Mg4VO5 (I4/m), T = 600 K / r²SCAN+U / lattice thermal conductivity κL of an individual 100 nm crystallite along the a axis: 9.9 W m⁻¹ K⁻¹ / κL along b in a single 100 nm grain: 9.9 W m⁻¹ K⁻¹ / lattice contribution to the thermal conductivity along c within one grain of size 100 nm: 10 W m⁻¹ K⁻¹
Ba2V(BO3)2 (C2/m), T = 600 K / r²SCAN+U / lattice thermal conductivity κL of an individual 100 nm crystallite along the a axis: 1.8 W m⁻¹ K⁻¹ / κL along b in a single 100 nm grain: 1.5 W m⁻¹ K⁻¹ / lattice contribution to the thermal conductivity along c within one grain of size 100 nm: 1.0 W m⁻¹ K⁻¹
DyVO4 (I41/a), at 600 K / r2SCAN / lattice thermal conductivity κL of an individual 100 nm crystallite along the a axis: 3.0 W m⁻¹ K⁻¹ / κL along b in a single 100 nm grain: 3.0 W m⁻¹ K⁻¹ / lattice contribution to the thermal conductivity along c within one grain of size 100 nm: 2.6 W m⁻¹ K⁻¹
Y2HfS5 (Pnma), at 600 K / r2SCAN / lattice thermal conductivity κL of an individual 100 nm crystallite along the a axis: 1.2 W m⁻¹ K⁻¹ / κL along b in a single 100 nm grain: 1.6 W m⁻¹ K⁻¹ / lattice contribution to the thermal conductivity along c within one grain of size 100 nm: 1.5 W m⁻¹ K⁻¹